First-principles data

We ran HSE06 ΔSCF on r2SCAN+rVV10 geometries on a surface O atom (bonded to H and Hf, and to Al of the adsorbate; 0.2 Å below the adsorbate-free surface's top heavy atom) beside the adsorbed product of the step O-H* + AlMe3 → O-AlMe2* + CH4 on hydroxyl-terminated monoclinic HfO2 (-111) (terminal OH: 2.3 nm⁻², bridging OH: 2.3 nm⁻², H2O: 2.3 nm⁻²) (at a coverage of 0.76/nm²) (remark: its lab check passed, but had no case like this; the product may have lower forms) and found that its O 1s core ionization energy (relative to the vacuum level of the surface with no adsorbate, calibrated using one experimental peak) is 536.94 eV and its O 1s CLS relative to the substrate component is 2.21 eV.

We ran r2SCAN ΔSCF on r2SCAN+rVV10 geometries on a surface O atom (bonded to 2 Si, and to Al of the adsorbate; 3.0 Å below the adsorbate-free surface's top heavy atom) beside the adsorbed product of the step O-H* + AlMe3 → O-AlMe2* + CH4 on surface of dried amorphous SiO2, with exposed Si atoms under strain and 1.4 free OH per square nanometre (at a coverage of 0.69/nm²) (remark: its lab check passed, but had no case like this; one small patch, and a learned potential made the glass; the surface is metastable, as it has a lower form; the product may have lower forms) and found that its O 1s core ionization energy (relative to the vacuum level of the surface with no adsorbate, calibrated using one experimental peak) is 538.88 eV, its O 1s CLS relative to the substrate component is 0.71 eV, its initial-state contribution to the O 1s core-level shift relative to the substrate peak is 1.13 eV and its O 1s core-level shift from the substrate line (final-state part only) is -0.42 eV.